Formula; Space group; System; Functional; Remark; Result
orthorhombic Ba2SrBi2; Cmc2_1; conduction electrons; HSE06+SOC; -; "Seebeck coefficient at 900 K (doping 1e+18 per cm³) -508 μV/K; Seebeck coefficient at 900 K (doping 1e+19 per cm³) -344 μV/K; Seebeck coefficient at 900 K (doping 1e+20 per cm³) -167 μV/K; Seebeck coefficient at 900 K (doping 1e+21 per cm³) -64 μV/K"
Chevrel phase CaMo6S8; -; -; r2SCAN; -; "plasma energy 1.6 eV; root mean square Fermi speed 0.16 ×10⁶ m/s; coupling weighted logarithmic mean phonon energy 14 meV; coupling weighted root mean square phonon energy 19 meV; lambda times mean square phonon energy 650 meV²; phonon energy below which half of lambda lies 15 meV"
Lu2Sn2O7; Fd-3m; Sn 3d core level, reference: white tin, in space group 141; r2SCAN; -; "binding energy from the valence band top 484.12 eV; binding energy shift -0.78 eV; initial state part of the shift -2.61 eV; screening part of the shift 1.83 eV"
tetragonal La2Ag2O2SeS; P4mm; holes; r²SCAN+SOC; -; "Seebeck coefficient at 900 K (doping 1e+18 per cm³) 688 μV/K; Seebeck coefficient at 900 K (doping 1e+19 per cm³) 491 μV/K; Seebeck coefficient at 900 K (doping 1e+20 per cm³) 298 μV/K; Seebeck coefficient at 900 K (doping 1e+21 per cm³) 131 μV/K"
rhombohedral Sr3SmRhO6; R-3c; at a temperature of 300 K; r2SCAN; -; "lattice thermal conductivity (a) 3.9 W/(m K); lattice thermal conductivity (b) 3.9 W/(m K); lattice thermal conductivity (c) 6.7 W/(m K)"
fluorite-type PtSn2; Fm-3m; -; r2SCAN; -; "highest phonon frequency 181 cm-1; mean phonon frequency 111 cm-1; Debye temperature of the mean phonon frequency 213 K; widest phonon gap 0 cm-1; zero point energy 20.6 meV/atom; isochoric specific heat at 298 K 0.168 J/(g K)"
orthorhombic BaSrGa4O8; Imm2; -; r2SCAN; -; "largest longitudinal e 1.22 C/m²; largest longitudinal d 12.4 pC/N; largest shear d 13.6 pC/N; size of hydrostatic d 4.7 pC/N; largest longitudinal g 110 mV m/N; largest thickness coupling k2 10.1 %"
trigonal NiGeF6; P-31c; at a temperature of 300 K; r²SCAN+U; -; "lattice thermal conductivity (a) 8.1 W/(m K); lattice thermal conductivity (b) 8.1 W/(m K); lattice thermal conductivity (c) 10 W/(m K)"
tetragonal IrTaO4; I4_1md; holes; r²SCAN+SOC; The undoped crystal's own electrons and holes change the coefficient by 10 μV/K or more up to 10¹⁸ per cm³ at 900 K, and the second set's often at heavier doping and lower temperature too. Those values hang on the gap, and on giving electrons and holes the same relaxation time. r2SCAN usually makes a gap too narrow. HSE06 gives these bands a gap of 2.34 eV; "highest power factor over relaxation time (300 K) 9.8 ×10¹⁰ W/(m K² s); highest power factor over relaxation time (600 K) 22 ×10¹⁰ W/(m K² s); highest power factor over relaxation time (900 K) 28 ×10¹⁰ W/(m K² s)"
monoclinic YMoN3; P2_1/m; at a temperature of 600 K; r2SCAN; -; "frequency below which heat is carried in 100 nm grains (50%) 94 cm-1; frequency below which heat is carried in 100 nm grains (90%) 244 cm-1"
SrBiO2(NO3); Cm; -; r2SCAN; -; elastic constant (C46) -0.7 GPa
cubic DyRh3C; Pm-3m; -; HSE06; -; "undoped Seebeck coefficient with scattering by density of states (300 K) 8 μV/K; undoped Seebeck coefficient with scattering by density of states (600 K) 14 μV/K; undoped Seebeck coefficient with scattering by density of states (900 K) 13 μV/K"